DFT results

compound	space group	case	method	remark	result	experiment
Cu<sub>2</sub>MgMn<sub>2</sub>O<sub>6</sub>	C2/m, No. 12	-	r2SCAN+U	-	net spin moment 0.55 μB per atom	-
tetragonal scheelite BiVO<sub>4</sub>	-	element: O, temperature: 1200, vacancies: 2	PET-MAD corrected by r2SCAN, by classical dynamics	-	activation energy of oxygen self-diffusion with 2% vacancies on the oxygen sublattice from molecular dynamics with a DFT-corrected interatomic potential 1.06 eV	-
Bi<sub>2</sub>Mg<sub>8</sub>O<sub>11</sub>	P2, No. 3	-	r2SCAN+U	-	calculated band-gap energy 1.85 eV	-
Y<sub>2</sub>Bi<sub>4</sub>O<sub>8</sub>Te	P4/mmm, No. 123	-	HSE06 with spin-orbit coupling	-	calculated band-gap energy 0.46 eV	-
NaSbSe<sub>2</sub>	C2/c, No. 15	-	r2SCAN+rVV10	-	enthalpy of formation -0.76 eV atom⁻¹	-
In6Zr9N13	P-3m1	-	r²SCAN	-	mean atomic volume 15.3 A^3/atom	-
(01-18) La<sub>4</sub>RuGaTe<sub>2</sub> surface	R-3m, No. 166	-	r²SCAN	-	work function 3.39 eV	-
ScGeTe<sub>3</sub>	R-3, No. 148	neutral Ge vacancy, under germanium-rich conditions	r2SCAN+rVV10	-	E<sub>form</sub> 1.95 eV	-
pyrite-type SiO2	Pa-3	-	PBE0, of the electrons alone, at long wavelengths	-	index of refraction 1.913; birefringence 0.000	SiO2 (amorphous, fused silica): refractive index = 1.45 (visible); SiO2 (quartz (amethyst), P3121): size of the birefringence = 0.009 (single crystal)
CoIr<sub>2</sub>	P-6m2, No. 187	-	r²SCAN	-	mean atomic volume 13.3 A^3/atom	-
Al<sub>5</sub>As<sub>3</sub>Se<sub>3</sub>	Cm, No. 8	-	r2SCAN+rVV10	-	density 3.80 g/cm³; energy above the convex hull of competing phases 21 meV per atom; atomization energy per atom 4.04 eV atom⁻¹	-
BaLa<sub>9</sub>Al<sub>2</sub>N<sub>8</sub>	P4mm, No. 99	-	r²SCAN	the magnetic order is undecided	net spin moment 0.03 μB per atom	-
SnGe<sub>2</sub>Si	I-42d, No. 122	-	the study of doping limits (r2SCAN, against HSE06's band edges)	-	p-type doping limit above the VBM -1.40 eV; n-type Fermi-level limit below E<sub>C</sub> -0.33 eV	-
(110) Ca<sub>15</sub>Ti<sub>15</sub>Ru<sub>2</sub>O<sub>48</sub> surface	P1, No. 1	-	r²SCAN	-	E<sub>surf</sub> 1.34 J/m^2	-
SmCuAl<sub>3</sub>	P4/nmm, No. 129	-	r²SCAN	-	bulk modulus B 91 GPa	-
(213) Ta<sub>2</sub>Co<sub>2</sub>GaSb surface	I-42d, No. 122	non-spin-polarized	r2SCAN+rVV10	may be polar	E<sub>surf</sub> 2.76 J/m^2	-